MoO2Te in P-1, at 300 K | r2SCAN+U | median free path (heat carriers): 15 nm | median speed (heat carriers): 2.6 km/s | median lifetime (heat carriers): 6.0 ps
LaSnSbO6 in P312, at 300 K | r2SCAN | median free path (heat carriers): 32 nm | median speed (heat carriers): 2.8 km/s | median lifetime (heat carriers): 12 ps
Al3O3N in R-3m, at 600 K | r2SCAN | median free path (heat carriers): 36 nm | median speed (heat carriers): 6.4 km/s | median lifetime (heat carriers): 5.0 ps
Cu6MnTaSe8 in F-43m, at 300 K | r2SCAN | median free path (heat carriers): 110 nm | median speed (heat carriers): 1.7 km/s | median lifetime (heat carriers): 72 ps
CaCuO2 in Cmmm, at 300 K | r2SCAN | median free path (heat carriers): 7.3 nm | median speed (heat carriers): 4.0 km/s | median lifetime (heat carriers): 1.9 ps
YSc(AsO4)2 in I-4m2, at 600 K | r2SCAN | median free path (heat carriers): 12 nm | median speed (heat carriers): 3.5 km/s | median lifetime (heat carriers): 3.0 ps
MnAsSe4 in C2/m, at 300 K | r2SCAN+rVV10 | median free path (heat carriers): 41 nm | median speed (heat carriers): 2.3 km/s | median lifetime (heat carriers): 15 ps
Ba2Mg(BO3)2 in R-3m, at 300 K | r2SCAN | median free path (heat carriers): 9.0 nm | median speed (heat carriers): 2.5 km/s | median lifetime (heat carriers): 3.5 ps
L10 FePd, at 300 K | r2SCAN | median free path (heat carriers): 9.1 nm | median speed (heat carriers): 2.7 km/s | median lifetime (heat carriers): 3.3 ps
Mg2AlCr3S8 in R-3m, at 300 K | r2SCAN | median free path (heat carriers): 140 nm | median speed (heat carriers): 3.6 km/s | median lifetime (heat carriers): 30 ps
K4SnTe2Se2 in Pnma, at 300 K | r2SCAN+rVV10 | median free path (heat carriers): 13 nm | median speed (heat carriers): 1.4 km/s | median lifetime (heat carriers): 7.9 ps
Zn4O3S in I-42m, at 300 K | r2SCAN | median free path (heat carriers): 170 nm | median speed (heat carriers): 3.0 km/s | median lifetime (heat carriers): 50 ps
Ba2Ca2BiSbO in I4mm, at 300 K | r2SCAN+rVV10 | median free path (heat carriers): 37 nm | median speed (heat carriers): 2.0 km/s | median lifetime (heat carriers): 15 ps
K2LiAlP2 in Ibam, at 300 K | r2SCAN | median free path (heat carriers): 27 nm | median speed (heat carriers): 2.9 km/s | median lifetime (heat carriers): 7.6 ps
Tl4Ce3YS8 in R-3m, at 300 K | r2SCAN+rVV10 | median free path (heat carriers): 10 nm | median speed (heat carriers): 1.6 km/s | median lifetime (heat carriers): 5.4 ps
LiNbO3-type ZnTiO3, at 600 K | r2SCAN | median free path (heat carriers): 14 nm | median speed (heat carriers): 3.6 km/s | median lifetime (heat carriers): 3.5 ps
Ir3Sn7 in Im-3m, at 600 K | r2SCAN | median free path (heat carriers): 21 nm | median speed (heat carriers): 2.3 km/s | median lifetime (heat carriers): 6.4 ps
Co2Ge in Pnma, at 600 K | r2SCAN | median free path (heat carriers): 4.2 nm | median speed (heat carriers): 2.4 km/s | median lifetime (heat carriers): 1.6 ps
Cu2ZnSiTe2S2 in C2, at 300 K | r2SCAN | median free path (heat carriers): 120 nm | median speed (heat carriers): 2.4 km/s | median lifetime (heat carriers): 46 ps
Fe2Se3S in Pm, at 300 K | r2SCAN | median free path (heat carriers): 53 nm | median speed (heat carriers): 3.4 km/s | median lifetime (heat carriers): 15 ps
1T-HfS2, at 300 K | r2SCAN+rVV10 | median free path (heat carriers): 91 nm | median speed (heat carriers): 3.1 km/s | median lifetime (heat carriers): 27 ps
CaZnO2 in Pnma, at 300 K | r2SCAN | median free path (heat carriers): 4.3 nm | median speed (heat carriers): 2.8 km/s | median lifetime (heat carriers): 1.8 ps
IrSbP in P21/c, at 300 K | r2SCAN | median free path (heat carriers): 180 nm | median speed (heat carriers): 2.8 km/s | median lifetime (heat carriers): 59 ps
BiInIrO6 in P-31c, at 300 K | r2SCAN | median free path (heat carriers): 5.7 nm | median speed (heat carriers): 1.9 km/s | median lifetime (heat carriers): 4.0 ps
Na2Tm2B2TeO10 in P21/c, at 600 K | r2SCAN | median free path (heat carriers): 13 nm | median speed (heat carriers): 2.7 km/s | median lifetime (heat carriers): 3.8 ps
NdTeCl in P4/nmm, at 300 K | r2SCAN+rVV10 | median free path (heat carriers): 12 nm | median speed (heat carriers): 2.2 km/s | median lifetime (heat carriers): 7.0 ps
CuPdP2O7 in C2/c, at 600 K | r2SCAN | median free path (heat carriers): 13 nm | median speed (heat carriers): 2.8 km/s | median lifetime (heat carriers): 4.3 ps
Cu2MnAlSe4 in I-4, at 300 K | r2SCAN | median free path (heat carriers): 130 nm | median speed (heat carriers): 2.1 km/s | median lifetime (heat carriers): 45 ps
Ag2In2GeO6 in C2/m, at 600 K | r2SCAN | median free path (heat carriers): 18 nm | median speed (heat carriers): 3.0 km/s | median lifetime (heat carriers): 6.1 ps
CdZnO2 in Pna21, at 300 K | r2SCAN | median free path (heat carriers): 47 nm | median speed (heat carriers): 2.0 km/s | median lifetime (heat carriers): 24 ps
CuAsS2 in Pnma, at 300 K | r2SCAN+rVV10 | median free path (heat carriers): 40 nm | median speed (heat carriers): 2.2 km/s | median lifetime (heat carriers): 17 ps
GaMoO4 in I41md, at 600 K | r2SCAN+U | median free path (heat carriers): 16 nm | median speed (heat carriers): 3.6 km/s | median lifetime (heat carriers): 3.8 ps